monoclinic InGaZnO4 (P2/m), W dopant on a Ga site, Ga and Zn ordered in rows, charge +1, spin 1, about Cs symmetry, nucleus: Ga with 4 O at 1.88 to 1.90 Å, 3.19 Å from the atom with the most spin by hybrid DFT (HSE06) → quadrupole coupling eQVzz/h of ⁶⁹Ga -9.05 MHz, field-gradient asymmetry η 0.63, net spin on the atom (in its Voronoi cell) 0.017 electrons, net s spin on the atom (in its PAW sphere) 0.012 electrons, net p spin on the atom (in its PAW sphere) 0.005 electrons, net d spin on the atom (in its PAW sphere) 0.001 electrons
cubic Ru (Fm-3m), stretched along [111] with all other stress components relaxed to a constant 4 GPa hydrostatic pressure, stress and strain in excess of their hydrostatic values by DFT (PBEsol) → true tensile stress (at 1% tensile strain) 6.40 GPa, true tensile stress (at 2.5% tensile strain) 15.3 GPa
the aqueous oxidation of the Si-Si bond of SiF-Si across the dimer of a nine-atom cage cut from Si(100) and capped with H (a cluster model of silicon) by HO2⁻, 3 further explicit waters, etchant at 1 mol/L, multistep oxidation by ωB97M-V/SMD//B3LYP-D4 (remark: this method missed its lab check; the change with temperature is unreliable; rough, as its top isn't a saddle) → Gibbs energy barrier at 80 °C (largest rise from the reactants or any minimum reached first) 35.7 kJ/mol, log10 of the Eyring rate per bond in s⁻¹ (80 °C, 1 mol/L of etchant) 7.6
the reaction Mo((CH3)3CN)2Cl2* → Mo((CH3)3CN)Cl2* + (CH3)3CN* on Mo(110) precovered with 24.0 B per nm², 1.75 nm² cell by harmonic transition-state theory on r2SCAN+rVV10//rev-vdW-DF2 (remark: the same calculation in rev-vdW-DF2 missed its lab check on clean surfaces' barriers; an adsorbed state may be short-lived; the barrier may be far too high, as the path may not begin at the reactant's lowest pose; the search may have missed a lower arrangement of the layer; may be too fast, as any rise to the separated fragments isn't counted) → log10 of the forward rate constant in s⁻¹ (200 °C) -9.0, log10 of the forward rate constant in s⁻¹ (300 °C) -4.6, log10 of the forward rate constant in s⁻¹ (400 °C) -1.5
gas-phase abstraction Si(CH3)3(N(CH3)2) + O → Si(CH2)(CH3)2(N(CH3)2) + OH by r2SCAN-D4//ωB97X-D3(BJ) → reaction enthalpy at 298 K -31.6 kJ/mol
cristobalite-like GeSe2 (I-42d), F on Se's site by DD-RSH-CAM (remark: a charge may not be stable; this method missed its lab check) → transition level above valence band (-1/-3) 2.63 eV, transition level below conduction band (-1/-3) 0.22 eV
monoclinic ZrO2 (P2_1/c), Ca dopant on a Zr site complexed with a F dopant on an O site, charge 0, spin 1/2, on the O site with 3 Zr at a mean 2.09 Å, about C1 symmetry, nucleus: Zr with 7 O at 2.05 to 2.27 Å, 3.24 Å from the atom with the most spin by DD-PBE0 on HSE06 geometries (remark: this charge is never the stable one; the isotropic part lacks core polarization) → axial ⁹¹Zr hyperfine coupling b (A∥ = a + 2b) 0.10 MHz
otherwise hydrogen-saturated 2×1 silicon (001) surface, gain peak (mostly the symmetric Ge-H stretch of GeH3 bonded to Sn) in the infrared difference spectrum (after less before, reacting groups only, field normal to the surface, 20 cm-1 line width) of the step Ge2H6(g) → GeH3* + GeH3* (at the two atoms of one dimer (bare Si and bare Sn)), slab model with a cell area of 2.4 nm² by r2SCAN+rVV10 (remark: not checked against measurements; the product may have lower forms) → infrared intensity gained (per cell, as that of one line of the same height) 61 km/mol
Ga vacancy with added H near the interface of amorphous HfO2 on amorphous InGaZnO4, 1.0 Å deep in a-InGaZnO4, measured from interface 1 by DFT (r2SCAN) (remark: one site in one model; the glass itself may hold the carrier; includes a wider rearrangement of the stack; an unsure charge correction; its depth differs with its charge; the same calculation in HSE06 missed its lab check) → transition level above valence band of amorphous InGaZnO4 (+3/+1) 0.44 eV, transition level above valence band of amorphous InGaZnO4 (+1/0) 0.87 eV
ZrSi2 (Cmcm), V migration by the interstitial mechanism, axes c < a < b by DFT (r2SCAN) → Bader charge of V (at the transition state) 0.58 e, magnetic moment of V (at the transition state) 1.32 μB, relaxation volume (at the transition state) 17.1 Å³, shortest V-Si distance (at the transition state) 2.37 Å, shortest V-Zr distance (at the transition state) 2.69 Å
adsorbate-free Ta(110), band of the bend of CH bonded to two C and two Ta (mixed with the C-C stretch of CH bonded to two C and Ta; the highest in wavenumber of 9 such; one mode per cell) at the reacting site after the step RuCp2 → Ru(C5H5)* + C5H5*, slab model with a cell area of 1.2 nm² by DFT (PBEsol) (remark: not checked against measurements; the product may have lower forms) → infrared intensity (per cell, field normal to the surface) 0.0 km/mol
SiO2 film on a relaxed Si0.25Ge0.75(001) substrate, Ge atom (bonded to 1 Si at 2.40 Å and 2 Ge at 2.52 to 2.54 Å; 0.0 Å from the defect's centre; 0.3 Å into the Si0.25Ge0.75 from the interface) at a Ge dangling bond (backed by two Ge and one Si) (charge -1; 0.3 Å into the Si0.25Ge0.75 from the interface) in a stack by hybrid DFT (HSE06) (remark: one small model of the interface; the alloy is an ordered stand-in) → intrinsic-atomic-orbital (IAO) charge of Ge (ground state) -0.26 e
cubic diamond (C), substitutional Sn atom complexed with a C interstitial, charge +1, Cs symmetry, local vibrational mode: the 3rd highest of 4 found about its light atoms, mostly of atoms other than the defect's C by PBEsol at r2SCAN's lattice (remark: the defect has a further local mode, which wasn't calculated) → harmonic wavenumber 1410 cm-1
cubic MgO (Fm-3m), Ga dopant on a Mg site complexed with a Sc dopant on a Mg site, charge +1, spin 1/2, about C2v symmetry, nucleus: O with 1 Ga at 2.02 Å and 5 Mg at 2.11 to 2.15 Å, 2.02 Å from the atom with the most spin, mean of 2 alike by r2SCAN on HSE06 geometries (remark: this charge is never the stable one; in a test radical the isotropic part was over 25% off the all-electron value) → isotropic ¹⁷O hyperfine coupling a -86.7 MHz, axial ¹⁷O hyperfine coupling b (A∥ = a + 2b) -8.34 MHz
nitrided 4H-SiC/SiO2 stack with (0001) and (000-1) interfaces, N atom (bonded to 3 Si at 1.77 to 1.82 Å; 2.9 Å from the defect's centre; 0.9 Å into the 4H-SiC from the interface at the C face (000-1) of 4H-SiC) at interstitial H (charge -1; 0.2 Å into the amorphous SiO2 from the interface at the C face (000-1) of 4H-SiC) in a stack by hybrid DFT (HSE06) (remark: one small model of the interface; atoms move off their sites) → intrinsic-atomic-orbital (IAO) charge of N (ground state) -1.04 e
amorphous In-Zn-O with In:Zn = 2:1, O atom (bonded to 3 In and 1 Zn; 3.96 Å from the defect) at two interstitial H from a split H2 (charge 0; as one H on metal and a hydroxyl; the metals nearest to either H are Zn at 1.6 Å, Zn at 2.4 Å, In at 2.5 Å, Zn at 2.6 Å and In at 2.7 Å) by DFT (r2SCAN) (remark: not checked against measurements; a learned potential made the glass; with the core hole its sign may differ) → initial-state O 1s binding-energy shift (relative to its element's mean in the defect-free film) -0.17 eV, initial-state O 1s binding-energy shift (relative to the same atom without the defect) -0.05 eV
rhombohedral LaAlO3 (R-3c), Mn on Al's site, net spin 3 μB at charge +1 and 4 μB at charge 0 by HISS (remark: this method missed its lab check) → transition level above valence band (+1/0) 2.73 eV, transition level below conduction band (+1/0) 3.43 eV
hydroxylated hexagonal La2O3(0001), with 10.0 OH per nm², band of the bend of OH bonded to two La (mixed with the bend of OH bonded to three La; one mode per cell) at the reacting site after the step O-H* + MoO2Cl2 → O-MoO2Cl* + HCl, 1.2 nm² cell by rev-vdW-DF2 (remark: not checked against measurements; one of several forms of this termination; the product may have lower forms; less sure, as it couples to atoms that were held) → infrared intensity (per cell, field normal to the surface) 1.5 km/mol
cubic Fe (Im-3m), cleavage through a sheet of Sb on Fe sites in the (100) plane, Sb areal density 3.22 nm⁻², i.e. 1 per 4 in-plane primitive cells, uncharged cell, interlayer spacing 1.39 Å at the cut by DFT (PBEsol) (remark: this method missed its lab check) → change in the relaxed work of separation per Sb atom (its segregation energy from the crystal to the new surface, negative if it embrittles) -2.80 eV, relative change in the relaxed work of separation (from the pure crystal's) -23.3 %
V_O–S complex near the a-Al2O3/a-InGa3Zn2O8 interface, 0.3 Å deep in a-InGa3Zn2O8, measured from interface 1 by hybrid DFT (HSE06) (remark: one site in one model; the passivant doesn't stay bonded at the defect; its depth differs with its charge) → net spin moment (charge state +6) 0.00 μB, length of the S atom's shortest bond, to O (charge state +6) 1.489 Å, intrinsic atomic orbital (IAO) charge of the S atom (charge state +6) 1.70 e
InAlP2:Be (P-4m2, [Be] = 6.8×10²⁰ cm⁻³, 6.25% of In sites), long-range-ordered alloy, regularly spaced neutral dopants, constrained to the pristine r2SCAN cell, no SO coupling by HSE06 on r2SCAN geometries (remark: not checked against measurements) → number of free holes per dopant 1, calculated band gap of the undoped host 2.267 eV
Co diffusion within the Σ5 symmetric tilt grain boundary with (210) boundary plane and [001] tilt axis in fcc Ir by RPBE (remark: the same calculation in r2SCAN missed its lab check) → activation energy including any defect formation (along [001]) 2.25 eV, activation energy including any defect formation (along [1-20]) 2.77 eV, activation energy in the easiest direction minus the bulk's -1.56 eV, activation energy in the easiest direction minus the bulk's, plus the segregation energy -1.72 eV
amorphous Ta2O5 surface with an OH density of 4.7 nm⁻², reaction O-H* + O-Zr(NMe2)3* → (O)2Zr(NMe2)2* + HNMe2 (later ligand exchange; following O-H* + Zr(NMe2)4 → O-Zr(NMe2)3* + HNMe2; the grafted Zr is bonded to two O and one OH of the surface), 1.27 nm² simulation cell by RPBE//r2SCAN+rVV10 (remark: not checked against measurements; one patch of a glass that a learned potential made; the proton has already passed before the step; the starting fragment isn't quite the equation's) → reaction energy (to the separated products) -0.53 eV, reaction energy (to the adsorbed products, before desorption) -0.30 eV, desorption energy of the gaseous product -0.23 eV
rs-ZnO with 4.17 cation% Na and 4.17 cation% In, zero stress, one Zn44Na2In2O48 special quasirandom structure (SQS) by DFT (r2SCAN) (remark: not checked against measurements) → lattice constant a 4.294 Å